Sr2LaTaO6 [C2/m]
functional: HSE06 hybrid DFT
calculated E_gap: 5.14 eV

Ag2HgSnS3Se [Cm]
functional: HSE06 hybrid DFT
calculated E_gap: 0.75 eV